Q: What does PBEsol with the coupling to phonons give for TaTi2N (space group R-3m, No. 166)?
A: The linear specific heat coefficient is 10.74 mJ/(mol K²).

Q: What does PET-OMat, anharmonic (SCPH), static frequency at 300 K, on a structure that the potential relaxed and DFT didn't give for Pr3AgLi2Cl12 (space group P-6, No. 174) (temperature: 300)?
A: The static frequency of the lowest-lying zone-centre optic mode at room temperature by SCPH with a machine-learning interatomic potential is -20 cm⁻¹.

Task: estimate the r2SCAN result for CaCoPt2Si2 (space group Cmmm).
Answer: magnetic moment per atom 0.00 μB/atom

Q: What does r2SCAN give for Ga2Ca2As (space group P-3m1, No. 164)?
A: The cell volume per atom is 23.3 Å³/atom.

Q: What does HSE06 give for Ti2LiNa3O6 (space group C2/m, No. 12)?
A: The calculated band gap Eg is 4.92 eV.

Q: What does r2SCAN give for LiTaS2 (space group R3m)?
A: The enthalpy of formation is -1.43 eV per atom.

Task: estimate the r2SCAN result for YLu2S4 (space group Cmmm, No. 65).
Answer: minimum plasma frequency over polarization directions 3.49 eV, fraction of incident solar radiation absorbed by a flat surface 61 %, Q_LSP (−ε′/ε″) at 633 nm 0.00, reflectance R at λ = 633 nm 7 %, T_vis (daylight, 10 nm thick film) 90 % and reflectance difference between polarizations at 633 nm 9 points

Q: What does r2SCAN give for BiAg2NaO4 (space group P2/c, No. 13)?
A: The enthalpy of formation is -0.85 eV per atom.

Q: What does r2SCAN give for Ga2TiGe (space group I-4m2, No. 119)?
A: The enthalpy of formation is -0.29 eV per atom.

Task: estimate the r2SCAN result for CrAgSe2 (space group R3m, No. 160).
Answer: ρ_calc 6.23 g/cm3, ΔE vs. competing phases -9 meV per atom and energy of cohesion 3.43 eV per atom

Task: estimate the r2SCAN result for rhombohedral AlLaO3 (space group R-3c, No. 167).
Answer: magnetic moment per atom 0.00 μB/atom

Task: estimate the r²SCAN+rVV10 result for Ba5As3 (space group P63/mcm, No. 193).
Answer: largest atom-resolved magnetic moment 0.06 μ_B and magnetisation μ0M 0.04 T